First-principles data

HSE06 run on oxygen vacancy defect in a monoclinic-phase HfO₂(010) capacitor with top and bottom TiN(001) electrodes and 7.5 more oxygen atoms per nm², 7.1 angstrom from the electrode's outer atomic plane at interface no. 1, inside monoclinic HfO₂, bonding partners 4 Hf, 9.4×10¹³ per square centimetre (remark: one site in one model; only metastable here; a lone defect's would differ; not checked against measurements) finished: defect formation energy, EF set by the metal electrode, μ from the total energy of the O₂ molecule = 5.97 eV, scavenging energy to move this site's O into the electrode (negative if favourable), on an inner site of the electrode's N, which is pushed towards the interface or into it = 5.40 eV, scavenging energy for moving this site's O into an existing N vacancy in the electrode (negative = favourable) = 1.23 eV, O transfer energy from this site to the nearer interface (negative = favourable) = 3.70 eV
PBEsol run on substitutional Nb_Hf in an a-HfO₂/a-SiO₂ stack between TiN(001) electrodes with an O excess of 1.7 nm⁻², 2.6 Å off the electrode's outermost plane at interface 1 (with a-HfO₂), site: 1 N + 6 O, 8.6×10¹³ per cm² (remark: one site in one model; not checked against measurements) finished: formation energy at the electrode's Fermi level (against bcc Nb and hcp Hf) = 2.78 eV
r2SCAN run on F_O in a-Al₂O₃ between ruthenium electrodes with (0001) surfaces, 3-fold Al-coordinated site in a-Al₂O₃, 4.3 Å from the electrode's outermost plane at interface 1, 10.5×10¹³ cm⁻² (remark: one site in one model; not checked against measurements) finished: E_form (EF = electrode Fermi level, μ referenced to molecular F₂ and O₂) = -0.18 eV
r2SCAN run on La_Hf in a stack of (010)-oriented m-HfO₂ between (110)-oriented Mo electrodes, 5.4 angstrom from the electrode's outer atomic plane at interface no. 1, inside monoclinic HfO₂, bonding partners 7 O, 9.4×10¹³ per square centimetre (remark: one site in one model; not checked against measurements) finished: defect formation energy at the Fermi energy of the electrode relative to double-hcp lanthanum and hcp hafnium = 1.01 eV